Simulation summary

With DFT (r2SCAN), we obtain for B2CeRu3 (space group P6/mmm) an electrons per atom (filled shells, B 2p) of 2.3 and a band centre from the Fermi level (filled shells, B 2p) of -3.75 eV.
Calculations on NiIn2Se4 (space group P1) with r2SCAN+rVV10 yield an electrons per atom (filled shells, Ni 3d) of 8.5, a band centre from the valence band top (filled shells, Ni 3d) of -2.71 eV, an electrons per atom (filled shells, In 5s) of 1.0, a band centre from the valence band top (filled shells, In 5s) of -6.27 eV, an electrons per atom (filled shells, In 5p) of 1.6 and an electrons per atom (filled shells, Se 4p) of 4.6.
With DFT (r2SCAN), we obtain for AlIn2La9 (space group P4/mmm) an electrons per atom (filled shells, In 5p) of 2.1, a band centre from the Fermi level (filled shells, In 5p) of -1.20 eV, an electrons per atom (filled shells, Al 3p) of 2.1 and a band centre from the Fermi level (filled shells, Al 3p) of -1.17 eV.
Calculations on C16H17IN2O3 (space group P-1) with r2SCAN+rVV10 yield an electrons per atom (filled shells, C 2p) of 2.7, a band centre from the valence band top (filled shells, C 2p) of -4.73 eV, an electrons per atom (filled shells, H 1s) of 0.7, a band centre from the valence band top (filled shells, H 1s) of -5.34 eV, an electrons per atom (filled shells, O 2p) of 4.7 and a band centre from the valence band top (filled shells, O 2p) of -3.53 eV.
Calculations on Ga3Ge2Mg3Zn (space group P-62m) with DFT (r2SCAN) yield an electrons per atom (filled shells, Zn 3d) of 9.9, a band centre from the Fermi level (filled shells, Zn 3d) of -8.04 eV, an electrons per atom (filled shells, Ga 4s) of 1.4, a band centre from the Fermi level (filled shells, Ga 4s) of -6.46 eV, an electrons per atom (filled shells, Ga 4p) of 2.6 and a band centre from the Fermi level (filled shells, Ga 4p) of -4.18 eV.
Calculations on Cs2GeMgTe4 (space group I-42m) with r2SCAN+rVV10 yield an electrons per atom (filled shells, Cs 5p) of 6.0, a band centre from the valence band top (filled shells, Cs 5p) of -8.26 eV, an electrons per atom (filled shells, Ge 4s) of 1.4, a band centre from the valence band top (filled shells, Ge 4s) of -8.70 eV, an electrons per atom (filled shells, Ge 4p) of 2.4 and an electrons per atom (filled shells, Te 5s) of 1.8.
With r2SCAN+rVV10, we obtain for C2H5IN6PbS (space group P21/c) an electrons per atom (filled shells, I 5p) of 5.5 and a band centre from the valence band top (filled shells, I 5p) of -1.40 eV.
Calculations on MnTaTe5 (space group Cmcm) with r2SCAN+rVV10 yield an electrons per atom (filled shells, Te 5p) of 4.2 and a band centre from the Fermi level (filled shells, Te 5p) of -3.08 eV.
With r2SCAN+U, we obtain for Rb2AlPu3O12 (space group C2/m) an electrons per atom (filled shells, Pu 5f) of 4.7, a band centre from the valence band top (filled shells, Pu 5f) of -2.00 eV, an electrons per atom (filled shells, O 2p) of 4.5 and a band centre from the valence band top (filled shells, O 2p) of -2.52 eV.
Calculations on CH3EuO7S (space group P41) with r2SCAN+rVV10 yield an electrons per atom (filled shells, Eu 5d) of 1.1, a band centre from the valence band top (filled shells, Eu 5d) of -4.05 eV, an electrons per atom (filled shells, Eu 4f) of 6.2, a band centre from the valence band top (filled shells, Eu 4f) of -0.94 eV, an electrons per atom (filled shells, H 1s) of 0.5 and a band centre from the valence band top (filled shells, H 1s) of -6.18 eV.
Calculations on C24H20Cl2O2 (space group P-1) with r2SCAN+rVV10 yield an electrons per atom (filled shells, Cl 3p) of 5.0 and a band centre from the valence band top (filled shells, Cl 3p) of -3.40 eV.
With DFT (r2SCAN), we obtain for Cr2H6In3KO14 (space group R-3m) an electrons per atom (filled shells, K 3p) of 6.0, a band centre from the valence band top (filled shells, K 3p) of -10.58 eV, an electrons per atom (filled shells, In 5s) of 0.5, a band centre from the valence band top (filled shells, In 5s) of -5.27 eV, an electrons per atom (filled shells, In 5p) of 0.7 and a band centre from the valence band top (filled shells, In 5p) of -3.51 eV.
Calculations on In2HfI2Br4 (space group C2/m) with r2SCAN+rVV10 yield an electrons per atom (filled shells, In 5s) of 2.0, a band centre from the valence band top (filled shells, In 5s) of -2.44 eV, an electrons per atom (filled shells, In 5p) of 0.8, an electrons per atom (filled shells, Hf 5d) of 2.5, an electrons per atom (filled shells, I 5p) of 5.2 and a band centre from the valence band top (filled shells, I 5p) of -1.69 eV.
Calculations on AuCu4Ge (space group Imma) with DFT (r2SCAN) yield an electrons per atom (filled shells, Ge 4p) of 3.1 and a band centre from the Fermi level (filled shells, Ge 4p) of -4.31 eV.
With DFT (r2SCAN), we obtain for H2PSeU2 (space group P-3m1) an electrons per atom (filled shells, U 6d) of 2.4, an electrons per atom (filled shells, U 5f) of 3.0, a band centre from the Fermi level (filled shells, U 5f) of -0.90 eV, an electrons per atom (filled shells, P 3p) of 3.5, a band centre from the Fermi level (filled shells, P 3p) of -2.75 eV and an electrons per atom (filled shells, H 1s) of 1.0.
With DFT (r2SCAN), we obtain for Cu4LaMgSc2 (space group R-3m) an electrons per atom (filled shells, La 5d) of 2.5, a band centre from the Fermi level (filled shells, La 5d) of -1.65 eV, an electrons per atom (filled shells, La 4f) of 0.1, a band centre from the Fermi level (filled shells, La 4f) of -1.56 eV, an electrons per atom (filled shells, Sc 3d) of 2.0 and a band centre from the Fermi level (filled shells, Sc 3d) of -1.72 eV.
With DFT (r2SCAN), we obtain for AlAuYZn2 (space group Imm2) an electrons per atom (filled shells, Y 4d) of 2.3, a band centre from the Fermi level (filled shells, Y 4d) of -2.25 eV, an electrons per atom (filled shells, Au 5d) of 9.6, a band centre from the Fermi level (filled shells, Au 5d) of -5.32 eV, an electrons per atom (filled shells, Zn 3d) of 9.9 and a band centre from the Fermi level (filled shells, Zn 3d) of -7.51 eV.
Calculations on Co4Nb2Zn3 (space group C2/m) with DFT (r2SCAN) yield an electrons per atom (filled shells, Nb 4d) of 4.7, a band centre from the Fermi level (filled shells, Nb 4d) of -3.03 eV, an electrons per atom (filled shells, Co 3d) of 7.8, a band centre from the Fermi level (filled shells, Co 3d) of -2.75 eV, an electrons per atom (filled shells, Zn 3d) of 9.9 and a band centre from the Fermi level (filled shells, Zn 3d) of -7.66 eV.
Calculations on InNaNpS4 (space group Imma) with r2SCAN+rVV10 yield an electrons per atom (filled shells, S 3p) of 4.6 and a band centre from the valence band top (filled shells, S 3p) of -1.92 eV.
Calculations on BCu5Pt2 (space group Pbam) with DFT (r2SCAN) yield an electrons per atom (filled shells, Pt 5d) of 9.0, a band centre from the Fermi level (filled shells, Pt 5d) of -4.38 eV, an electrons per atom (filled shells, Cu 3d) of 9.8, a band centre from the Fermi level (filled shells, Cu 3d) of -2.91 eV, an electrons per atom (filled shells, B 2p) of 2.6 and a band centre from the Fermi level (filled shells, B 2p) of -5.50 eV.
Calculations on O4SnW (space group P213) with DFT (r2SCAN) yield an electrons per atom (filled shells, O 2p) of 4.8 and a band centre from the valence band top (filled shells, O 2p) of -3.22 eV.
Calculations on Na3Gd(CO3)3 (space group Ama2) with DFT (r2SCAN) yield an electrons per atom (filled shells, Gd 5d) of 1.2, a band centre from the valence band top (filled shells, Gd 5d) of -3.73 eV, an electrons per atom (filled shells, Gd 4f) of 7.1, a band centre from the valence band top (filled shells, Gd 4f) of -2.71 eV, an electrons per atom (filled shells, C 2p) of 1.4 and a band centre from the valence band top (filled shells, C 2p) of -5.85 eV.
Calculations on BiIn2RuO8 (space group Cmmm) with DFT (r2SCAN) yield an electrons per atom (filled shells, Bi 6s) of 1.2, a band centre from the valence band top (filled shells, Bi 6s) of -9.25 eV, an electrons per atom (filled shells, Bi 6p) of 1.1, a band centre from the valence band top (filled shells, Bi 6p) of -4.64 eV, an electrons per atom (filled shells, In 5s) of 0.5 and a band centre from the valence band top (filled shells, In 5s) of -5.68 eV.
With DFT (r2SCAN), we obtain for Ca6HNSn2 (space group Fm-3m) an electrons per atom (filled shells, H 1s) of 1.7 and a band centre from the valence band top (filled shells, H 1s) of -5.05 eV.
With DFT (r2SCAN), we obtain for In3SY5 (space group P63/mcm) an electrons per atom (filled shells, Y 4d) of 1.9, a band centre from the Fermi level (filled shells, Y 4d) of -1.89 eV, an electrons per atom (filled shells, In 5s) of 1.2, a band centre from the Fermi level (filled shells, In 5s) of -5.39 eV, an electrons per atom (filled shells, In 5p) of 2.5 and a band centre from the Fermi level (filled shells, In 5p) of -1.33 eV.
With DFT (r2SCAN), we obtain for Y3Pd4In2 (space group C2/m) an electrons per atom (filled shells, Y 4d) of 1.9, a band centre from the Fermi level (filled shells, Y 4d) of -2.40 eV, an electrons per atom (filled shells, Pd 4d) of 9.3, a band centre from the Fermi level (filled shells, Pd 4d) of -3.37 eV, an electrons per atom (filled shells, In 5s) of 1.2 and a band centre from the Fermi level (filled shells, In 5s) of -6.11 eV.
With DFT (r2SCAN), we obtain for YMgHg2 (space group Fm-3m) an electrons per atom (filled shells, Y 4d) of 2.9, a band centre from the Fermi level (filled shells, Y 4d) of -2.34 eV, an electrons per atom (filled shells, Hg 5d) of 9.9 and a band centre from the Fermi level (filled shells, Hg 5d) of -7.98 eV.
With DFT (r2SCAN), we obtain for Ba2InF8 (space group C2/m) an electrons per atom (filled shells, F 2p) of 5.7 and a band centre from the valence band top (filled shells, F 2p) of -1.50 eV.
Calculations on CuHf10Sb5 (space group I422) with DFT (r2SCAN) yield an electrons per atom (filled shells, Sb 5p) of 3.5 and a band centre from the Fermi level (filled shells, Sb 5p) of -4.15 eV.
Calculations on F11I2Sb2 (space group C2) with r2SCAN+rVV10 yield an electrons per atom (filled shells, Sb 5s) of 0.6, a band centre from the Fermi level (filled shells, Sb 5s) of -9.41 eV, an electrons per atom (filled shells, Sb 5p) of 0.8, a band centre from the Fermi level (filled shells, Sb 5p) of -6.07 eV, an electrons per atom (filled shells, I 5p) of 4.4 and a band centre from the Fermi level (filled shells, I 5p) of -2.16 eV.
Calculations on Dy3Ge13Rh4 (space group Pm-3n) with DFT (r2SCAN) yield an electrons per atom (filled shells, Dy 5d) of 2.2, a band centre from the Fermi level (filled shells, Dy 5d) of -3.59 eV, an electrons per atom (filled shells, Rh 4d) of 8.3, a band centre from the Fermi level (filled shells, Rh 4d) of -3.52 eV, an electrons per atom (filled shells, Ge 4s) of 1.5 and a band centre from the Fermi level (filled shells, Ge 4s) of -8.55 eV.
With DFT (r2SCAN), we obtain for MgP2Ru2 (space group I4/mmm) an electrons per atom (filled shells, Ru 4d) of 7.6, a band centre from the Fermi level (filled shells, Ru 4d) of -3.19 eV, an electrons per atom (filled shells, P 3p) of 3.5 and a band centre from the Fermi level (filled shells, P 3p) of -5.57 eV.